unsupported 8-cation-layer (101) slab cleaved from ferroelectric o-ZrO2 (Pca21), polar axis c, 1×2 cell, with 3 × (F⁻ added on the positive face and O replaced by F on the negative face) per 74 Å² cell by r²SCAN+rVV10 (remark: not checked against measurements; includes the effect of the field from its faces' net charge; the bare film is only metastable) => surface charge-pair formation energy E_f with respect to the clean film (per pair, HF in, H2O out, favorable if negative) -3.587 eV